Calculated properties

PET-OMat-S (machine-learned potential) gives AlPSi (space group #8) a volume of 20.8 Å³ per atom.